Simulation summary

transition-state theory with Eckart tunneling on PW6B95-D3(BJ)//ωB97X-D3(BJ) gives the ligand redistribution W(CH₃)₆(g) + Si₂H₆(g) → WH(CH₃)₅(g) + CH₃SiH₂SiH₃(g) (remark: not checked against measurements) a log10 k_HPL at 100 °C (k in cm³/molecule/s) of -23.3, a log10 k_HPL at 200 °C (k in cm³/molecule/s) of -21.7, a log10 k_HPL at 300 °C (k in cm³/molecule/s) of -20.7 and a log10 k_HPL at 400 °C (k in cm³/molecule/s) of -20.0. transition-state theory with Eckart tunneling on PW6B95-D3(BJ)//ωB97X-D3(BJ) predicts that the ligand redistribution ReF₆(g) + SiH₂I₂(g) → ReF₅I(g) + SiH₂FI(g) (remark: not checked against measurements; strong spin-orbit coupling is left out) has a log10 k_HPL at 100 °C (k in cm³/molecule/s) of -27.5, a log10 k_HPL at 200 °C (k in cm³/molecule/s) of -25.0, a log10 k_HPL at 300 °C (k in cm³/molecule/s) of -23.3 and a log10 k_HPL at 400 °C (k in cm³/molecule/s) of -22.1. transition-state theory with Eckart tunneling on r2SCAN-D4//ωB97X-D3(BJ) predicts that the protolysis of cyclopentadienyl(nitrosyl)nickel by HI in the gas phase, giving NiI(NO) and cyclopentadiene (remark: the same calculation in ωB97M-V missed its lab check on rates; spin-contaminated) has a log10 k_HPL at 100 °C (k in cm³/molecule/s) of -23.2, a log10 k_HPL at 200 °C (k in cm³/molecule/s) of -20.8, a log10 k_HPL at 300 °C (k in cm³/molecule/s) of -19.2 and a log10 k_HPL at 400 °C (k in cm³/molecule/s) of -18.1. transition-state theory with Eckart tunneling on ωB97M-V//ωB97X-D3(BJ) predicts that the reaction of Ta(CH₃)₂Cl₂I with HI to form Ta(CH₃)Cl₂I₂ and CH₄ in the gas phase (remark: this method missed its lab check on rates) has a log10 k_HPL at 100 °C (k in cm³/molecule/s) of -20.7, a log10 k_HPL at 200 °C (k in cm³/molecule/s) of -19.4, a log10 k_HPL at 300 °C (k in cm³/molecule/s) of -18.4 and a log10 k_HPL at 400 °C (k in cm³/molecule/s) of -17.7. transition-state theory with Eckart tunneling on PW6B95-D3(BJ)//ωB97X-D3(BJ) gives the ligand redistribution MoBr₄(g) + BCl₃(g) → MoBr₃Cl(g) + BBrCl₂(g) (remark: not checked against measurements; one step's saddle wasn't found in DFT) a log10 k_HPL at 100 °C (k in cm³/molecule/s) of -17.6, a log10 k_HPL at 200 °C (k in cm³/molecule/s) of -16.9, a log10 k_HPL at 300 °C (k in cm³/molecule/s) of -16.4 and a log10 k_HPL at 400 °C (k in cm³/molecule/s) of -16.0. transition-state theory with Eckart tunneling on r2SCAN-D4//ωB97X-D3(BJ) predicts that the gas-phase protolysis InCp + CH3C(O)OH → In(CH3C(O)O) + CpH (remark: the same calculation in ωB97M-V missed its lab check on rates) has a log10 k_HPL at 100 °C (k in cm³/molecule/s) of -18.0, a log10 k_HPL at 200 °C (k in cm³/molecule/s) of -17.2, a log10 k_HPL at 300 °C (k in cm³/molecule/s) of -16.7 and a log10 k_HPL at 400 °C (k in cm³/molecule/s) of -16.3. transition-state theory with Eckart tunneling on r2SCAN-D4//ωB97X-D3(BJ) gives the reaction of SiClF(CH₃)₂ with HF to form SiClF₂CH₃ and CH₄ in the gas phase (remark: the same calculation in ωB97M-V missed its lab check on rates) a log10 k_HPL at 100 °C (k in cm³/molecule/s) of -30.8, a log10 k_HPL at 200 °C (k in cm³/molecule/s) of -27.2, a log10 k_HPL at 300 °C (k in cm³/molecule/s) of -24.8 and a log10 k_HPL at 400 °C (k in cm³/molecule/s) of -23.1. transition-state theory with Eckart tunneling on r2SCAN-D4//ωB97X-D3(BJ) predicts that the reaction of IrCl₃ with H₂O₂ to form Ir(OOH)Cl₂ and HCl in the gas phase (remark: the same calculation in ωB97M-V missed its lab check on rates; overstated, as the saddle lies below the reactants; strong spin-orbit coupling is left out) has a log10 k_HPL at 100 °C (k in cm³/molecule/s) of -10.4, a log10 k_HPL at 200 °C (k in cm³/molecule/s) of -10.5, a log10 k_HPL at 300 °C (k in cm³/molecule/s) of -10.9 and a log10 k_HPL at 400 °C (k in cm³/molecule/s) of -11.3. transition-state theory with Eckart tunneling on PW6B95-D3(BJ)//ωB97X-D3(BJ) gives the gas-phase ligand exchange Ir(CH2CHCHCH2)Cp + AlCl3 → Ir(CH2CHCHCH2)Cl + AlCpCl2 (remark: not checked against measurements; in ωB97M-V at 300 °C it's limited by the products' separation, so only an upper bound; the pair may be trapped as a complex) a log10 k_HPL at 100 °C (k in cm³/molecule/s) of -28.6, a log10 k_HPL at 200 °C (k in cm³/molecule/s) of -24.1, a log10 k_HPL at 300 °C (k in cm³/molecule/s) of -21.2 and a log10 k_HPL at 400 °C (k in cm³/molecule/s) of -19.2. transition-state theory with Eckart tunneling on r2SCAN-D4//ωB97X-D3(BJ) predicts that the ligand redistribution CuCl(g) + GeH₄(g) → CuH(g) + GeH₃Cl(g) (remark: not checked against measurements) has a log10 k_HPL at 100 °C (k in cm³/molecule/s) of -15.6, a log10 k_HPL at 200 °C (k in cm³/molecule/s) of -14.2, a log10 k_HPL at 300 °C (k in cm³/molecule/s) of -13.3 and a log10 k_HPL at 400 °C (k in cm³/molecule/s) of -12.6. transition-state theory with Eckart tunneling on PW6B95-D3(BJ)//ωB97X-D3(BJ) gives the bimolecular gas-phase abstraction step O + GeH₄ → GeH₃ + OH a log10 k_HPL at 100 °C (k in cm³/molecule/s) of -9.6, a log10 k_HPL at 200 °C (k in cm³/molecule/s) of -9.7, a log10 k_HPL at 300 °C (k in cm³/molecule/s) of -9.8 and a log10 k_HPL at 400 °C (k in cm³/molecule/s) of -9.8. transition-state theory with Eckart tunneling on PBE0-D3(BJ)//ωB97X-D3(BJ) predicts that the gas-phase protolysis MoH2Cp2 + (CH3)2NNH2 → MoH(CH3N(CH3)NH)Cp2 + H2 (remark: the same calculation in ωB97M-V missed its lab check on rates) has a log10 k_HPL at 100 °C (k in cm³/molecule/s) of -50.9, a log10 k_HPL at 200 °C (k in cm³/molecule/s) of -43.4, a log10 k_HPL at 300 °C (k in cm³/molecule/s) of -38.5 and a log10 k_HPL at 400 °C (k in cm³/molecule/s) of -35.0. transition-state theory with Eckart tunneling on PBE0-D3(BJ)//ωB97X-D3(BJ) predicts that the reaction of TiI₄ with HBr to form TiBrI₃ and HI in the gas phase (remark: the same calculation in ωB97M-V missed its lab check on rates) has a log10 k_HPL at 100 °C (k in cm³/molecule/s) of -17.7, a log10 k_HPL at 200 °C (k in cm³/molecule/s) of -16.5, a log10 k_HPL at 300 °C (k in cm³/molecule/s) of -15.6 and a log10 k_HPL at 400 °C (k in cm³/molecule/s) of -15.0. transition-state theory with Eckart tunneling on PBE0-D3(BJ)//ωB97X-D3(BJ) predicts that the reaction of VOCl₃ with H₂O₂ to form VO(OOH)Cl₂ and HCl in the gas phase (remark: the same calculation in ωB97M-V missed its lab check on rates) has a log10 k_HPL at 100 °C (k in cm³/molecule/s) of -20.7, a log10 k_HPL at 200 °C (k in cm³/molecule/s) of -19.4, a log10 k_HPL at 300 °C (k in cm³/molecule/s) of -18.5 and a log10 k_HPL at 400 °C (k in cm³/molecule/s) of -17.8. transition-state theory with Eckart tunneling on r2SCAN-D4//ωB97X-D3(BJ) gives the gas-phase protolysis VCl4 + CH3OH → V(CH3O)Cl3 + HCl (remark: the same calculation in ωB97M-V missed its lab check on rates) a log10 k_HPL at 100 °C (k in cm³/molecule/s) of -14.2, a log10 k_HPL at 200 °C (k in cm³/molecule/s) of -14.0, a log10 k_HPL at 300 °C (k in cm³/molecule/s) of -13.8 and a log10 k_HPL at 400 °C (k in cm³/molecule/s) of -13.7. transition-state theory with Eckart tunneling on CCSD(T)//ωB97X-D3(BJ) predicts that the gas-phase protolysis W(OH)F5 + H2O → W(OH)2F4 + HF (remark: the same calculation in ωB97M-V missed its lab check on rates; its basis overbinds saddles with such heavy atoms, so the barrier is probably too low) has a log10 k_HPL at 100 °C (k in cm³/molecule/s) of -23.4, a log10 k_HPL at 200 °C (k in cm³/molecule/s) of -21.6, a log10 k_HPL at 300 °C (k in cm³/molecule/s) of -20.4 and a log10 k_HPL at 400 °C (k in cm³/molecule/s) of -19.5.